Formula & Symmetry & System & Method & Remark & Result \\
\hline
NiCu6 & C2/m & (100)-oriented surface, 8.4 Å thin film & DFT (PBE) & - & average nearest-neighbor distance ⟨dNN⟩ 2.494 Å; geometric slab thickness excluding atomic radii 7.567 Å; closest atom–atom distance 2.460 Å \\
TiW2CN2 & P-6m2 & (11-20) surface, 5.7 Å film & DFT (PBEsol) & - & average nearest-neighbor distance ⟨dNN⟩ 2.049 Å; geometric slab thickness excluding atomic radii 4.150 Å; closest atom–atom distance 1.964 Å \\
Fe3CoPdNi & Amm2 & (010)-oriented surface, 3.7 Å thin film & DFT (PBE) & - & average nearest-neighbor distance ⟨dNN⟩ 2.425 Å; geometric slab thickness excluding atomic radii 2.766 Å; closest atom–atom distance 2.356 Å \\
gamma-TaNO & - & (001)-oriented surface, 19.3 Å thin film & DFT (PBE) & - & average nearest-neighbor distance ⟨dNN⟩ 1.951 Å; geometric slab thickness excluding atomic radii 17.62 Å; closest atom–atom distance 1.883 Å \\
PtAsBr & P3m1 & 2D form, 2-layer-thick film & PBE+D3(BJ) & - & average nearest-neighbor distance ⟨dNN⟩ 2.549 Å; thickness between the outermost atoms 9.084 Å; mean layer spacing 6.019 Å \\
VSn2S6 & C2/m & 2D form, 2-layer-thick film & PBE+D3(BJ) & - & average nearest-neighbor distance ⟨dNN⟩ 2.452 Å; thickness between the outermost atoms 8.891 Å; mean layer spacing 5.627 Å \\
SnGe2SeTe2 & P3m1 & (11-20) surface, 8.3 Å film & DFT-LDA & - & average nearest-neighbor distance ⟨dNN⟩ 2.686 Å; geometric slab thickness excluding atomic radii 6.465 Å; closest atom–atom distance 2.568 Å \\
RuTeSe & Pmn21 & (010)-oriented surface, 18.5 Å thin film & DFT (PBEsol) & - & average nearest-neighbor distance ⟨dNN⟩ 2.478 Å; geometric slab thickness excluding atomic radii 17.06 Å; closest atom–atom distance 2.334 Å \\
B2NP & R3m & (11-20)-oriented surface, 4.3 Å thin film & DFT (PBEsol) & - & average nearest-neighbor distance ⟨dNN⟩ 1.610 Å; geometric slab thickness excluding atomic radii 3.603 Å; closest atom–atom distance 1.447 Å \\
GaAlB2N4 & Cm & (010)-oriented surface, 7.1 Å thin film & DFT (PBEsol) & - & average nearest-neighbor distance ⟨dNN⟩ 1.606 Å; geometric slab thickness excluding atomic radii 6.056 Å; closest atom–atom distance 1.447 Å \\
Pt2GeSi & Pmma & (100)-oriented surface, 7.3 Å thin film & DFT (PBEsol) & - & average nearest-neighbor distance ⟨dNN⟩ 2.461 Å; geometric slab thickness excluding atomic radii 5.168 Å; closest atom–atom distance 2.450 Å \\
Ga3NO3 & P63/m & (0001)-oriented surface, 7.8 Å thin film & DFT (PBEsol) & - & average nearest-neighbor distance ⟨dNN⟩ 1.814 Å; geometric slab thickness excluding atomic radii 7.080 Å; closest atom–atom distance 1.746 Å \\
ScGeBiTe4 & R3m & 2D form, 1-layer & rev-vdW-DF2 & - & average nearest-neighbor distance ⟨dNN⟩ 2.963 Å; thickness between the outermost atoms 10.72 Å; lattice constant a 4.248 Å \\
MgCdZn2S4 & Cm & (010)-oriented surface, 7.8 Å thin film & r2SCAN meta-GGA & - & average nearest-neighbor distance ⟨dNN⟩ 2.325 Å; geometric slab thickness excluding atomic radii 6.583 Å; closest atom–atom distance 2.246 Å \\
NaNbSe2 & P63/mmc & (11-20)-oriented surface, 7.0 Å thin film & DFT (PBEsol) & - & average nearest-neighbor distance ⟨dNN⟩ 2.611 Å; geometric slab thickness excluding atomic radii 6.083 Å; closest atom–atom distance 2.513 Å \\
YAlO3 & R-3c & (11-20) surface, 5.3 Å film & DFT (PBEsol) & - & average nearest-neighbor distance ⟨dNN⟩ 1.910 Å; geometric slab thickness excluding atomic radii 4.454 Å; closest atom–atom distance 1.804 Å \\
CrTaO4 (chromium(III) tantalate) & Cmmm & (100)-oriented surface, 13.0 Å thin film & DFT (PBE) & - & average nearest-neighbor distance ⟨dNN⟩ 1.925 Å; geometric slab thickness excluding atomic radii 12.37 Å; closest atom–atom distance 1.832 Å \\
Y2O3 (yttrium(III) oxide) & P-421c & (001)-oriented surface, 5.9 Å thin film & DFT (PBEsol) & - & average nearest-neighbor distance ⟨dNN⟩ 2.059 Å; geometric slab thickness excluding atomic radii 4.713 Å; closest atom–atom distance 1.991 Å \\
InGaAlAs3 & - & (10-10) thin film, roughly 7 angstroms thick, using the ordered phase's crystallographic axes, outermost arsenic atoms replaced by phosphorus & DFT (PBEsol) & - & average nearest-neighbor distance ⟨dNN⟩ 2.395 Å; thickness between the outermost atoms 5.184 Å; shortest interatomic distance between a substituted site and the remainder of the film 2.270 Å \\
B2 TiRu & Pm-3m & (110) surface, 10.9 Å film & DFT (PBE) & - & average nearest-neighbor distance ⟨dNN⟩ 2.618 Å; geometric slab thickness excluding atomic radii 8.742 Å; closest atom–atom distance 2.541 Å \\
YGaO3 & C2/m & (001)-oriented surface, 12.0 Å thin film & DFT (PBEsol) & - & average nearest-neighbor distance ⟨dNN⟩ 1.912 Å; geometric slab thickness excluding atomic radii 10.79 Å; closest atom–atom distance 1.799 Å \\
ZrTe2 (zirconium(IV) telluride) & P-3m1 & 2D form, 1-layer & PBE+D3(BJ) & - & average nearest-neighbor distance ⟨dNN⟩ 2.898 Å; thickness between the outermost atoms 3.662 Å; lattice constant a 3.890 Å \\
CsMoFeP2 & I-4m2 & (100)-oriented surface, 3.9 Å thin film & DFT (PBE) & doubtful & average nearest-neighbor distance ⟨dNN⟩ 2.526 Å; geometric slab thickness excluding atomic radii 4.019 Å; closest atom–atom distance 2.245 Å \\
RuCu2 & I4/mmm & (001) surface, 5.8 Å film & DFT (PBE) & - & average nearest-neighbor distance ⟨dNN⟩ 2.563 Å; geometric slab thickness excluding atomic radii 3.839 Å; closest atom–atom distance 2.563 Å \\
Mn2CoNiP2 & P21/m & (010)-oriented surface, 3.4 Å thin film & DFT (PBEsol) & - & average nearest-neighbor distance ⟨dNN⟩ 2.258 Å; geometric slab thickness excluding atomic radii 2.043 Å; closest atom–atom distance 2.199 Å \\
Te5Se & C2 & (100)-oriented surface, 5.8 Å thin film & DFT (PBE) & - & average nearest-neighbor distance ⟨dNN⟩ 2.973 Å; geometric slab thickness excluding atomic radii 3.215 Å; closest atom–atom distance 2.934 Å \\
Bi2Sb4TeSe8 & - & sheet & r2SCAN meta-GGA & - & average nearest-neighbor distance ⟨dNN⟩ 2.835 Å; thickness between the outermost atoms 7.105 Å; lattice constant a 4.104 Å; b-axis length 21.35 Å; average distance between Te and its 3 nearest neighbours 3.109 Å; average distance between Se and its 3 nearest neighbours 2.871 Å \\
MoSeTe & P63mc & 2D form, 2-layer-thick film & rVV10 & - & average nearest-neighbor distance ⟨dNN⟩ 2.642 Å; thickness between the outermost atoms 10.36 Å; mean layer spacing 6.844 Å \\
SrB6 (strontium boride) & Pm-3m & (311)-oriented surface, 3.8 Å thin film & r2SCAN meta-GGA & - & average nearest-neighbor distance ⟨dNN⟩ 1.805 Å; geometric slab thickness excluding atomic radii 3.194 Å; closest atom–atom distance 1.522 Å \\
Cs2ZrPAs & Immm & (100)-oriented surface, 10.3 Å thin film & DFT (PBE) & - & average nearest-neighbor distance ⟨dNN⟩ 2.923 Å; geometric slab thickness excluding atomic radii 9.130 Å; closest atom–atom distance 2.401 Å \\
delafossite PdCoO2 & R-3m & (11-20) surface, 8.4 Å film & DFT (PBEsol) & - & average nearest-neighbor distance ⟨dNN⟩ 1.885 Å; geometric slab thickness excluding atomic radii 7.002 Å; closest atom–atom distance 1.825 Å \\
SnSiO4 & Cmmm & (010)-oriented surface, 9.7 Å thin film & DFT (PBEsol) & - & average nearest-neighbor distance ⟨dNN⟩ 1.853 Å; geometric slab thickness excluding atomic radii 8.775 Å; closest atom–atom distance 1.735 Å \\